## the transition state of the gas-phase ligand exchange SnH3Cl + BH3 → SnH4 + BH2Cl, singlet path
ωB97X-D3(BJ) results
length of the forming B–Cl bond: 1.99 Å
MBO(B···Cl) for the bond being formed: 0.74

## product complex of the gas-phase ligand exchange MoCp2Cl2 + BH3 → MoHCp2Cl + BH2Cl, singlet state
ωB97X-D3(BJ) results
r_B–Cl (bond formed during the reaction): 1.85 Å
MBO(B–Cl) for the bond formed during the reaction: 1.01